Calculated properties

| formula | system | theory | remark | result |
|---|---|---|---|---|
| β-Si$_3$N$_4$(0001) termination carrying 6.0 NH$_2$ + 6.0 NH per nm² | C atom (in C13H17HfO; bonded to H, 2 C and Hf; one of 8 alike) of the adsorbed product of the step N-H* + Hf(MeCp)2Me(OMe) → N-Hf(MeCp)2(OMe)* + CH4, surface coverage 0.67 nm⁻² | PBEsol ΔSCF on r²SCAN+rVV10 geometries | its lab check passed, but had no case like this; the product may have lower forms | C 1s binding energy (referenced to the vacuum level of the adsorbate-free surface, calibrated to one measured line) 288.81 eV |
| bare monoclinic ZrO2(-111) | C atom (bonded to 3 H and Si; one of 6 alike) of intact adsorbed SiMe3(NHSiMe3), coverage 0.75 per nm² | r²SCAN ΔSCF on r²SCAN+rVV10 geometries | its lab check passed, but had no case like this; at best metastable, as a reacted form is lower | C 1s binding energy (referenced to the vacuum level of the adsorbate-free surface, calibrated to one measured line) 289.60 eV |
| bare α-Al2O3(0001) | C atom (in C2H6N; bonded to 3 H and N; one of 2 alike) of the adsorbed product of the step SiMe2(NMe2)2 → SiMe2(NMe2)* + NMe2*, coverage 0.73 per nm² | r²SCAN ΔSCF on r²SCAN+rVV10 geometries | its lab check passed, but had no case like this; the product may have lower forms | C 1s binding energy (referenced to the vacuum level of the adsorbate-free surface, calibrated to one measured line) 289.61 eV |
| bare amorphous InGaZnO4 | C atom (in C2H6N; bonded to 3 H and N; one of 2 alike) of the adsorbed product of the step Ta(NMe2)5 → Ta(NMe2)4* + NMe2*, coverage 0.86 per nm² | r²SCAN ΔSCF on r²SCAN+rVV10 geometries | its lab check passed, but had no case like this; one small patch, and a learned potential made the glass; the product may have lower forms | C 1s binding energy (referenced to the vacuum level of the adsorbate-free surface, calibrated to one measured line) 291.08 eV |
| gaseous benzaldehyde | C atom (bonded to H, O and C), isolated molecule | RPBE ΔSCF on r²SCAN+rVV10 geometries | - | E$_B$(C 1s) (E$_{vac}$ = 0, calibrated to one experimental line) 292.79 eV; XPS chemical shift of C 1s vs. C bonded to 4 H in CH$_4$(g) 1.95 eV |
| Cu(111) (clean surface) | C atom (bonded to H and 2 C; one of 4 alike) of intact adsorbed benzotriazole, surface coverage 1.14 nm⁻² | RPBE ΔSCF on r²SCAN+rVV10 geometries | its lab check passed, but had no case like this | C 1s core-level binding energy relative to E$_F$ (calibrated against one experimental peak) 284.45 eV |
| bare NiSi(010), in the setting Pnma, whose b is the shortest axis | C atom (in C2H5Zn; bonded to 2 H, C and Zn, and to Ni of the surface) of reacted ZnEt2 (split into C2H5Zn (on Ni and Si) and C2H5 (on Si)), coverage 0.44 per nm² | PBEsol ΔSCF on r²SCAN+rVV10 geometries | its lab check passed, but had no case like this; the thin slab distorts; the surface is metastable, as it has a lower form; other products may be lower | C 1s core-level binding energy relative to E$_F$ (calibrated against one experimental peak) 283.57 eV |
| Mo(110) (clean surface) | C atom (in CH3; bonded to 3 H, and to 3 Mo of the surface) of the adsorbed product of the step NMe2* → NMe* + CH3* (earlier: NMe2 is adsorbed alone), surface coverage 0.89 nm⁻² | r²SCAN ΔSCF on r²SCAN+rVV10 geometries | its lab check passed, but had no case like this; the product may have lower forms | C 1s core-level binding energy relative to E$_F$ (calibrated against one experimental peak) 284.24 eV |
| OH-terminated amorphous HfO$_2$ (6.7 OH nm⁻²) | C atom (bonded to 2 H, C and Ga; one of 3 alike) of intact adsorbed GaEt3, surface coverage 0.84 nm⁻² | r²SCAN ΔSCF on r²SCAN+rVV10 geometries | its lab check passed, but had no case like this; one small patch, and a learned potential made the glass | C 1s binding energy (referenced to the vacuum level of the adsorbate-free surface, calibrated to one measured line) 287.47 eV |
| low-cristobalite SiO$_2$ (101) facet terminated by single silanols at 4.9/nm² | C atom (in C4H11O3Si; bonded to 3 H and C; one of 2 alike) of the adsorbed product of the step O-Si(OEt)3* + H2O → O-Si(OH)(OEt)2* + EtOH (earlier: Si(OEt)4 binds at O-H and loses OEt as EtOH), surface coverage 0.61 nm⁻² | r²SCAN ΔSCF on r²SCAN+rVV10 geometries | its lab check passed, but had no case like this; the product may have lower forms | C 1s binding energy (referenced to the vacuum level of the adsorbate-free surface, calibrated to one measured line) 290.22 eV |
| Ir(111) (clean surface) | C atom (bonded to H and 2 C, and to Ir of the surface; C-C 1.49 to 1.52 Å, C-surface Ir 2.19 Å) of intact adsorbed RuCp2, surface coverage 0.98 nm⁻² | PBEsol ΔSCF on r²SCAN+rVV10 geometries | its lab check passed, but had no case like this; partly dissociated, with a bond stretched by over 18%; at best metastable, as a reacted form is lower | C 1s core-level binding energy relative to E$_F$ (calibrated against one experimental peak) 284.20 eV |
| bare Si(100), with buckled dimers (p(2×2)) | C atom (bonded to H and 2 C, and to Si of the surface) of intact adsorbed Pt(MeCp)Me3, coverage 0.85 per nm² | r²SCAN ΔSCF on r²SCAN+rVV10 geometries | its lab check passed, but had no case like this; partly dissociated, with a bond stretched by over 18%; at best metastable, as a reacted form is lower | C 1s binding energy (referenced to the vacuum level of the adsorbate-free surface, calibrated to one measured line) 289.51 eV |
| bare, unpassivated (10$\bar{1}$0) GaN | C atom (bonded to 2 H, O and C) of intact adsorbed EtOH, surface coverage 1.01 nm⁻² | r²SCAN ΔSCF on r²SCAN+rVV10 geometries | its lab check passed, but had no case like this; at best metastable, as a reacted form is lower | C 1s binding energy (referenced to the vacuum level of the adsorbate-free surface, calibrated to one measured line) 291.61 eV |
| Rh(111) (clean surface) | C atom (in C10H10Co2O4; bonded to O and Co, and to 3 Rh of the surface) of reacted dicobalt hexacarbonyl tert-butylacetylene (split into C10H10Co2O4 (on Rh) and 2 × CO (on Rh)), surface coverage 1.01 nm⁻² | RPBE ΔSCF on r²SCAN+rVV10 geometries | its lab check passed, but had no case like this; other products may be lower | C 1s core-level binding energy relative to E$_F$ (calibrated against one experimental peak) 285.46 eV |
| clean Si-Co-Si trilayer-terminated CoSi$_2$(111) | C atom (bonded to 2 H, C and Al, and to Co of the surface) of intact adsorbed AlEt3, surface coverage 0.91 nm⁻² | RPBE ΔSCF on r²SCAN+rVV10 geometries | its lab check passed, but had no case like this; at best metastable, as a reacted form is lower | C 1s core-level binding energy relative to E$_F$ (calibrated against one experimental peak) 284.00 eV |
| bare, unpassivated (100) TiN | C atom (bonded to 3 C and Ru; one of 2 alike) of intact adsorbed tricarbonyl(2,3-dimethylbutadiene)ruthenium, surface coverage 0.86 nm⁻² | RPBE ΔSCF on r²SCAN+rVV10 geometries | its lab check passed, but had no case like this; a charge-transfer final state, so the main line may lie higher | C 1s core-level binding energy relative to E$_F$ (calibrated against one experimental peak) 285.37 eV |
| bare Ge(100), with buckled dimers (p(2×2)) | C atom (bonded to 3 H and C) of intact adsorbed EtSH, coverage 0.78 per nm² | PBEsol ΔSCF on r²SCAN+rVV10 geometries | its lab check passed, but had no case like this | C 1s binding energy (referenced to the vacuum level of the adsorbate-free surface, calibrated to one measured line) 290.17 eV |
| Ru(0001) with one hcp-bound O atom per four top-layer Ru atoms (2×2 periodicity) | C atom (bonded to 3 H and Al; one of 2 alike) of intact adsorbed AlMe2Cl, surface coverage 0.99 nm⁻² | PBEsol ΔSCF on r²SCAN+rVV10 geometries | its lab check passed, but had no case like this | C 1s core-level binding energy relative to E$_F$ (calibrated against one experimental peak) 282.83 eV |
| bare, unpassivated (110) NiAl | C atom (bonded to O and W, and to Ni of the surface; one of 2 alike) of intact adsorbed W(CO)6, surface coverage 1.08 nm⁻² | PBEsol ΔSCF on r²SCAN+rVV10 geometries | its lab check passed, but had no case like this; at best metastable, as a reacted form is lower | C 1s core-level binding energy relative to E$_F$ (calibrated against one experimental peak) 285.57 eV |
| gaseous bis(cyclopentadienyl)dimethylhafnium (HfCp2Me2) | C atom (bonded to H, 2 C and Hf; one of 10 alike), isolated molecule | HSE06 ΔSCF on r²SCAN+rVV10 geometries | its lab check passed, but lacked some of these elements | E$_B$(C 1s) (E$_{vac}$ = 0, calibrated to one experimental line) 290.23 eV; XPS chemical shift of C 1s vs. C bonded to 4 H in CH$_4$(g) -0.61 eV |
| ZnO(10$\bar{1}$0) (wurtzite, clean surface) | C atom (in C2H6N; bonded to 3 H and N; C-N 1.45 Å) of the adsorbed product of the step Hf(NMe2)4 → Hf(NMe2)3* + NMe2*, surface coverage 0.75 nm⁻² | HSE06 ΔSCF on r²SCAN+rVV10 geometries | its lab check passed, but had no case like this; the product may have lower forms | C 1s binding energy (referenced to the vacuum level of the adsorbate-free surface, calibrated to one measured line) 289.85 eV |
| gaseous N,N'-diisopropylformamidine (HiPr-fmd) | C atom (bonded to H, N and 2 C; C-N 1.45 Å, C-C 1.52 to 1.53 Å), single molecule in vacuum | HSE06 ΔSCF on r²SCAN+rVV10 geometries | - | E$_B$(C 1s) (E$_{vac}$ = 0, calibrated to one experimental line) 290.97 eV; XPS chemical shift of C 1s vs. C bonded to 4 H in CH$_4$(g) 0.13 eV |